First-principles data

We ran sX-LDA on Zn3SSeTe (Imm2) and found that its calculated largest gap near E_F is 1.919 eV and its calculated electronic gap between occupied and empty levels is 1.919 eV.